m-HfO2, B-on-Hf substitution (B_Hf), charge 0, spin 1/2, about C1 symmetry, nucleus: O with 3 Hf at 2.08 to 2.19 Å and 1 O at 2.19 Å, 2.19 Å from the atom with the most spin / hybrid DFT (HSE06) / isotropic hyperfine parameter a for ¹⁷O -57.1 MHz / ¹⁷O anisotropic hfi parameter (A∥ − a)/2 -50.4 MHz / e²qQ/h for ¹⁷O -5.52 MHz / EFG asymmetry (V_xx − V_yy)/V_zz 0.43 / spin-up minus spin-down electron count in the atom's Voronoi cell 0.309 electrons / integrated s spin density inside the atomic PAW sphere 0.009 electrons
M-phase (P21/c) HfO2 (-111) film with 6 layers of metal ions and vacuum on both sides, bare, doped with 2 Sm for Hf and 1 O vacancy per 44 Å² cell, dopants in the second cation layer / r²SCAN on r²SCAN+rVV10 geometries (remark: the same calculation in r2SCAN+rVV10 missed its lab check) / segregation energy from the film's middle (negative if favorable) -0.360 eV per Sm
dissociation of adsorbed AlH(N(CH3)2) into adsorbed AlH and adsorbed N(CH3)2 on Mo(110) / r²SCAN+rVV10//rev-vdW-DF2 (remark: the same calculation in rev-vdW-DF2 missed its lab check; a bond is so stretched that an adsorbate may be little more than its pieces; the barrier may be far too high, as the path may not begin at the reactant's lowest pose) / forward barrier E_a,fwd, referenced to the adsorbed reactant 0.59 eV
bare Cu(111), inhibitor layer of pinacolborane (bound by HBpin → BC6H12O2* + ½ H2), 1.48 nm² cell, 0.7 molecules per nm² / r²SCAN+rVV10 / work function Φ 4.07 eV
gas-phase reaction [La(OMe)3]2 → 2 La(OMe)3 / PBE0-D3(BJ) (remark: not checked against measurements) / dissociation enthalpy ΔH at 298 K 196.6 kJ mol⁻¹ / ΔS_rxn at 298 K and 1 bar 184 J/(mol K)
bond scission of adsorbed CH2CHCH that gives CH2CHC* and H* on iridium (211) / r²SCAN+rVV10//rev-vdW-DF2 (remark: not checked against measurements) / energy of reaction with all species adsorbed separately -0.41 eV
gas-phase conversion of GaF3 to Ga(SiH3)F2 via silylation by Si2H6 with release of SiH3F / ωB97M-V//ωB97X-D3(BJ) (remark: not checked against measurements) / enthalpic barrier at 298 K from infinitely separated reactants along the singlet reaction path 31.6 kJ mol⁻¹
Si (space group Fd-3m, no. 227), under a constant hydrostatic pressure of 8 GPa, in tension along [111], other stresses relaxed, stress and strain counted from the hydrostatic state / DFT (r2SCAN) / ΔH at tensile strain ε = 1% 1.3 meV/atom / ΔH at tensile strain ε = 2.5% 7.7 meV/atom / ΔH at tensile strain ε = 5% 30.4 meV/atom / ΔH at tensile strain ε = 7.5% 67.1 meV/atom / ΔH at tensile strain ε = 10% 116.7 meV/atom / ΔH at tensile strain ε = 12.5% 177.4 meV/atom
gas-phase dissociative ionization e⁻ + Y(EtCp)3 → Y(EtCp)2 + EtCp⁺ + 2 e⁻ / PBE0-D3(BJ)//ωB97X-D3(BJ) (remark: not checked against measurements; a ground state's spin is unsure) / thermochemical onset at 0 K 11.72 eV
non-crystalline In–Ga–Zn oxide with [In]:[Ga]:[Zn] = 2:1:1, In atom (bonded to 4 O and 2 H; to 5 O without the defect; 1.84 Å from the defect) at an O vacancy holding two H (charge 0; as two H on metals; the missing O was bonded to 1 In, 1 Ga and 2 Zn; nearest metals In at 1.9 Å, Ga at 2.0 Å, Zn at 2.1 Å, Zn at 2.2 Å and Zn at 3.6 Å) / HSE06 on r²SCAN geometries (remark: such values missed their lab check, which had only other elements; a learned potential made the glass) / QCC C_Q for In-115 -227 MHz
MoO2Br2 adsorbed on Si-terminated Mo3Si(110) / optB88-vdW//rev-vdW-DF2 (remark: the same calculation in rev-vdW-DF2 missed its lab check on binding energies) / adsorption free energy in the harmonic approximation at 200 °C and 10 Pa -1.86 eV / adsorption free energy in the harmonic approximation at 300 °C and 10 Pa -1.56 eV / adsorption free energy in the harmonic approximation at 400 °C and 10 Pa -1.27 eV
N2H4 adsorbed on Rh(111) precovered with 1.9 acac per nm², 1.57 nm² cell, acac: acetylacetonate / RPBE//rev-vdW-DF2 (remark: the same calculation in rev-vdW-DF2 missed its lab check on clean surfaces; the clean surface's cell may differ in width) / E_ads − E_ads(clean surface), positive if weaker -0.18 eV
EtCp adsorbed on Si-terminated IrSi(011) (axes b < a < c) / RPBE//rev-vdW-DF2 (remark: the same calculation in rev-vdW-DF2 missed its lab check) / formation energy referenced to gas-phase CH4 and H2 7.88 eV
fluorinated (010)-oriented beta-phase Ga2O3, fluorine areal density 11.6×10¹⁴ cm⁻², reaction Ga* + 3 F* + 2 Hacnac(g) → Ga vacancy + GaF(acnac)2(g) + 2 HF(g) (acnac = 4-iminopent-2-en-2-olate) at a top Ga atom (originally bonded to 3 F and 2 O), 1.37 nm² cell / ωB97M-V//r²SCAN+rVV10 (remark: r2SCAN+rVV10 missed its lab check on which materials etch; the surface is metastable, as it has a lower form) / overall reaction energy per removed atom 3.68 eV
the gas-phase dissociative ionization e⁻ + Ni(CO)3 → Ni(CO)2 + CO⁺ + 2 e⁻ / r²SCAN-D4//ωB97X-D3(BJ) (remark: not checked against measurements) / thermochemical onset at 0 K 15.54 eV
one Ni atom on a free-standing GaSe monolayer missing one Se atom from its upper face / rev-vdW-DF2 on r²SCAN+rVV10 geometries (remark: not checked against measurements; a trap on the path costs more to leave; from below, a trap on the path costs more to leave) / activation energy for passing through the sheet from above, starting from the landing site 1.26 eV / E_b(bottom→top) through the sheet, referenced to the landing site 0.20 eV
gaseous Ir(acac)(C2H4)⁻, doublet, anion of: (acetylacetonato)(ethylene)iridium / ωB97X-D3(BJ) / zero-point vibrational energy 4.481 eV
LaAl (space group Cmcm), r2SCAN structure, axes c < b < a / DFT (PBEsol) / a-axis ρ₀λ figure of merit in the constant-mean-free-path approximation 50.1 ×10⁻¹⁶ Ω m² / ρλ along the b axis at constant λ 34.5 ×10⁻¹⁶ Ω m² / ρλ along the c axis at constant λ 24.2 ×10⁻¹⁶ Ω m² / ρλ (constant λ, from direction-averaged σ) 33.2 ×10⁻¹⁶ Ω m²
cubic TiSrO3, Ru-on-Ti substitution (Ru_Ti) / DFT (r2SCAN) / ruthenium Bader net charge at a total defect charge of -2 1.42 e
reaction Si3H8* → SiH3SiHSiH3* + H* on Si-terminated CoSi2(111) precovered with 6.3 CH2CHCH2 per nm², 1.12 nm² cell / rev-vdW-DF2 (remark: this method missed its lab check on clean surfaces' barriers; the surface itself rearranges; an adsorbed state may be short-lived; the search may have missed a lower arrangement of the layer; the barrier may be too low, as DFT didn't follow the whole path) / reverse activation energy relative to the separately adsorbed products 0.94 eV
isolated B⁰–Rb⁰ atom pair, lowest electronic state found, relative to the separate atoms / scalar-relativistic r²SCAN (remark: not checked against measurements) / E_int at R = 1.5 Å 5.937 eV / E_int at R = 1.6 Å 4.040 eV / E_int at R = 1.8 Å 1.659 eV / E_int at R = 2 Å 0.305 eV / E_int at R = 2.2 Å -0.462 eV / E_int at R = 2.4 Å -0.850 eV
amorphous Al2O3 with 7.2 OH per nm², reaction [C4H12NSi]* + Mo(C6H6)2 → [C4H12NSi]Mo(C6H6)* + C6H6 at a full inhibitor layer of bis(dimethylamino)dimethylsilane (bound by SiMe2(NMe2)2 + H* → SiC4H12N* + C2H7N; 1.8 per nm²), 1.11 nm² cell, gas at 10 Pa / transition-state theory on optB88-vdW//r²SCAN+rVV10 (remark: not checked against measurements; a structure isn't fully relaxed; from a constrained structure, not a true saddle; one patch of a glass that a learned potential made; the slab has a lower form; the true top may be higher; with estimated vibrations) / log10 of the fraction of impinging molecules that react at 250 °C -17.9
the gas-phase dissociative electron attachment e⁻ + Ta(O)H(OiPr)2 → TaO(OiPr)2⁻ + H / B2GP-PLYP-D3(BJ)//ωB97X-D3(BJ) (remark: not checked against measurements) / thermochemical onset at 0 K 2.47 eV
an isolated pair of neutral Cd and Pt atoms, lowest electronic state found, relative to the separate atoms / scalar-relativistic ωB97M-V (remark: not checked against measurements) / E_int at R = 0.4 Å 8265.3 eV / E_int at R = 0.45 Å 5741.2 eV / E_int at R = 0.5 Å 4113.7 eV / E_int at R = 0.6 Å 2264.1 eV / E_int at R = 0.7 Å 1299.6 eV / E_int at R = 0.8 Å 762.7 eV
Cl adatom on Co(0001) / RPBE//rev-vdW-DF2 (remark: the same calculation in rev-vdW-DF2 missed its lab check) / adsorbate binding energy (negative = attractive) -3.19 eV / formation energy referenced to gas-phase HCl and H2 -0.99 eV
β-ZrF4(100) with one added ZrF4 unit, reaction Zr* + 4 F* + SiCl4(g) → ZrF3Cl(g) + SiFCl3(g) at the added Zr atom (originally bonded to 6 F), 1.54 nm² cell / RPBE//r²SCAN+rVV10 (remark: r2SCAN+rVV10 missed its lab check on which materials etch) / overall reaction energy per removed atom -0.43 eV
TiN(001)/amorphous HfO2/TiN(001) with an excess of 5.2 O atoms nm⁻², Hf atom (bonded to 6 O at 1.96 to 2.45 Å; 5.5 Å into the amorphous HfO2 from the electrode's outer plane) in a stack / PBEsol ΔSCF on r²SCAN geometries (remark: atoms' shifts narrowly missed their lab check; one small model of the interface; the stack has a lower, rebuilt form; the shift's zero is unsure by a few tenths of an eV; the frozen core made Hf's shifts 21% too large in test molecules) / core-level shift (CLS) of Hf 4f from its mean binding energy in amorphous HfO2 between 3 and 5.5 Å from the metal -0.07 eV / initial-state part of the Hf 4f XPS chemical shift, measured from the mean peak position 3–5.5 Å away from the metal in the amorphous HfO2 -0.17 eV / final-state part of the Hf 4f CLS (vs. a-HfO2 mean, 3–5.5 Å from the metal) 0.10 eV
AlCl2(OSiH3)⁻(g) → AlCl2(g) + SiH3O⁻(g) / ωB97M-V//ωB97X-D3(BJ) (remark: not checked against measurements) / ΔE_diss(0 K) 3.56 eV
CH3C(CH3)O adsorbed on Si-terminated C49-TiSi2(021) (axes a < c < b) / RPBE//rev-vdW-DF2 (remark: the same calculation in rev-vdW-DF2 missed its lab check; the surface itself rearranges) / adsorbate binding energy (negative = attractive) -0.41 eV / formation energy E_f with respect to gaseous CH4, H2O and H2 2.77 eV
amorphous In-Ga-Zn oxide (In:Ga:Zn = 2:1:3), O atom (bonded to 2 In and 2 Zn; 3.52 Å from the defect) at an O vacancy (charge 0; the missing O was bonded to 2 In and 2 Zn; nearest metals Zn at 1.6 Å, In at 1.7 Å, In at 2.4 Å, Zn at 2.4 Å and Zn at 3.7 Å) / HSE06 on r²SCAN geometries (remark: such values missed their lab check; a learned potential made the glass; the sign means little, as η is near 1) / NQCC C_Q for ¹⁷O -2.14 MHz
a-SiO2 functionalized with OH at 4.1 groups/nm², surface Si atom (bonded to 3 O, and to Si of the adsorbate; 3.3 Å below the adsorbate-free surface's top heavy atom) beside reacted SiCl2 (inserted into a surface Si-O bond), coverage 0.69 per nm² / r²SCAN ΔSCF on r²SCAN+rVV10 geometries (remark: its lab check passed, but had no case like this; one small patch, and a learned potential made the glass; the surface is metastable, as it has a lower form; other products may be lower) / Si 2p3/2 BE (vs. E_vac of the adsorbate-free surface, one-point calibration to experiment) 108.23 eV / Si 2p3/2 core-level shift with respect to the substrate line -0.63 eV / initial-state contribution to the Si 2p3/2 core-level shift relative to the substrate peak -0.15 eV / final-state relaxation term in BE(Si 2p3/2) − BE(substrate Si 2p3/2) -0.48 eV
isolated Al⁰–Tc⁰ atom pair, lowest electronic state found, relative to the separate atoms / scalar-relativistic ωB97M-V (remark: not checked against measurements) / E_int at R = 1.1 Å 62.19 eV / E_int at R = 1.2 Å 39.79 eV / E_int at R = 1.3 Å 25.28 eV / E_int at R = 1.4 Å 15.85 eV / E_int at R = 1.5 Å 9.424 eV / E_int at R = 1.6 Å 5.212 eV